Calculated properties

[HSE] (01-111)-oriented rhombohedral NbLiO2 surface in No. 160, top layer O, then Nb, from the bulk band edges: CBM depth below vacuum = 1.1 eV